wurtzite GaN [P6_3mc], pair made of substitutional indium on the gallium site and a gallium monovacancy (In_Ga–V_Ga), spin-polarized, total moment 3 μB at charge state 0 and 2 μB at charge state -1 | HSE06 (remark: the spin is unsure) | mass-weighted displacement ΔQ between the charge states (0/-1): 1.88 amu^½ Å | largest displacement of an atom between the charge states (0/-1): 0.11 Å
rutile TiO2, substitutional vanadium on the titanium site, spin-polarized, total moment 0 μB at charge state +1 and 1 μB at charge state 0 | DD-r2SCAN (remark: depends on the cell's size) | mass-weighted displacement ΔQ between the charge states (+1/0): 3.27 amu^½ Å | largest displacement of an atom between the charge states (+1/0): 0.19 Å
alpha-Al2O3 [R-3c], substitutional gold on the aluminum site (Au_Al), spin-polarized, total moment 1 μB at charge state +1 and 2 μB at charge state 0 | r²SCAN | mass-weighted displacement ΔQ between the charge states (+1/0): 1.82 amu^½ Å | largest displacement of an atom between the charge states (+1/0): 0.12 Å
H interstitial near the amorphous HfO2/amorphous In2O3 interface, host a-In2O3, depth from interface 1: 4.9 Å, bonded neighbors: 1 O at q = +1, 1 In at q = -1 | HSE06 (remark: one site in one model; one charge is only metastable; this method missed its lab check; includes rebonding) | mass-weighted displacement ΔQ between the charge states (+1/-1): 14.4 amu^½ Å
wurtzite AlN [P6_3mc], substitutional molybdenum on the aluminum site (Mo_Al), spin-polarized, total moment 4 μB at charge state -1 and 5 μB at charge state -2 | DD-r2SCAN | mass-weighted displacement ΔQ between the charge states (-1/-2): 3.41 amu^½ Å | largest displacement of an atom between the charge states (-1/-2): 0.31 Å
InGaZnO4 [P2/m], Si on Ga's site next to a vacancy of Ga, with its cations ordered, net spin 1 μB at charge -1 and 0 μB at charge -2, in a metastable form at charge -1 | HSE06 (remark: one charge is never the lowest (negative U)) | mass-weighted displacement ΔQ between the charge states (-1/-2): 3.14 amu^½ Å | largest displacement of an atom between the charge states (-1/-2): 0.18 Å
monoclinic Ga2O3, pair made of substitutional calcium on the gallium site and a gallium monovacancy (Ca_Ga–V_Ga), first Ga site 4-coordinate by O, mean 1.84 Å, second Ga site 6-coordinate by O, mean 2.00 Å, spin-only moments 1 μB (charge -1) and 0 μB (charge -2) | HISS (remark: one charge is never the lowest (negative U)) | mass-weighted displacement ΔQ between the charge states (-1/-2): 3.62 amu^½ Å | largest displacement of an atom between the charge states (-1/-2): 0.40 Å
HfZrO4 [Pc], vacancy of O next to interstitial H, on the O site with 2 Hf + 2 Zr neighbours at a mean 2.19 Å, net spin 0 μB at charge -1 and 1 μB at charge -2, in a metastable form at charge -2 | HISS | mass-weighted displacement ΔQ between the charge states (-1/-2): 2.29 amu^½ Å | largest displacement of an atom between the charge states (-1/-2): 0.23 Å
4H-SiC, pair made of substitutional germanium on the silicon site and a silicon monovacancy (Ge_Si–V_Si), hh configuration (hexagonal Si site + hexagonal Si site), total magnetic moment 3 μB for q = -1 and 2 μB for q = -2, metastable configuration for q = -2 | HISS (remark: the spin is unsure; the pair isn't bound at some charges) | mass-weighted displacement ΔQ between the charge states (-1/-2): 0.89 amu^½ Å | largest displacement of an atom between the charge states (-1/-2): 0.07 Å
monoclinic HfO2 [P2_1/c], pair made of substitutional silicon on the hafnium site and substitutional tungsten on the hafnium site (Si_Hf–W_Hf), spin-polarized, total moment 0 μB at charge state +2 and 1 μB at charge state +1 | HSE06 | mass-weighted displacement ΔQ between the charge states (+2/+1): 1.56 amu^½ Å | largest displacement of an atom between the charge states (+2/+1): 0.11 Å
diamond cubic Si, pair made of a nitrogen substitutional and a carbon interstitial defect (N_Si–C_i), spin-polarized, total moment 0 μB at charge state +1 and 1 μB at charge state 0 | HISS | mass-weighted displacement ΔQ between the charge states (+1/0): 1.69 amu^½ Å | largest displacement of an atom between the charge states (+1/0): 0.29 Å
near-interface carbon interstitial in SiO2/4H-SiC(11-20), interface 2, 2.5 Å inside the a-SiO2, the +2 charge state binding to 2 O and 1 Si, the -2 state to 2 O and 1 Si | HSE06 (remark: one site in one model; includes a wider rearrangement of the stack; its rebonding leaves an atom further out short of a bond; this method missed its lab check) | mass-weighted displacement ΔQ between the charge states (-1/-2): 3.5 amu^½ Å
monoclinic ZrO2 [P21/c], N on O's site, on the O site with 3 Zr neighbours at a mean 2.09 Å, net spin 1 μB at charge +4 and 0 μB at charge +3, in a metastable form at charge +3 | r²SCAN (remark: it has rearranged away from the named sites; one charge is never the lowest (negative U)) | mass-weighted displacement ΔQ between the charge states (+4/+3): 2.71 amu^½ Å | largest displacement of an atom between the charge states (+4/+3): 0.32 Å
hexagonal La2O3 [P-3m1], substitutional iron on the lanthanum site (Fe_La), spin-polarized, total moment 5 μB at charge state +4 and 4 μB at charge state +3 | DD-r2SCAN (remark: the same atoms are lower as another defect; may be a broken-symmetry spin state) | mass-weighted displacement ΔQ between the charge states (+4/+3): 2.87 amu^½ Å | largest displacement of an atom between the charge states (+4/+3): 0.37 Å
bixbyite In2O3 [Ia-3], Ir on In's site, on the In site with 6 O neighbours at a mean 2.18 Å, net spin 1 μB at charge +1 and 0 μB at charge 0 | HISS | mass-weighted displacement ΔQ between the charge states (+1/0): 1.40 amu^½ Å | largest displacement of an atom between the charge states (+1/0): 0.10 Å
nitrogen on the oxygen site near the interface of a-SiO2 on a-InGaZnO4, mixed Ga/In/Zn coordination (1/1/1), 2.5 Å inside a-InGaZnO4 from interface 1 | HSE06 (remark: one site in one model; a metastable level; the glass itself may hold the carrier; a nearby site is lower; a lower state of another sort isn't counted; includes a wider rearrangement of the stack; not converged with the cell's size; an unsure charge correction; its depth differs with its charge; this method missed its lab check; includes rebonding) | mass-weighted displacement ΔQ between the charge states (+5/+4): 28.3 amu^½ Å